DFT results

Calculations on ordered AlP$_{0.5}$As$_{0.5}$ [R3m] with PBEsol yield a directional harmonic mean hole mass ⟨1/m$_h$*⟩⁻¹ of 0.277 m_0, a G$_H$ of 42.50 GPa, a polycrystalline Young's modulus (Hill) of 108.2 GPa, a C$_{11}$ of 144.2 GPa and a C$_{12}$ of 51.21 GPa.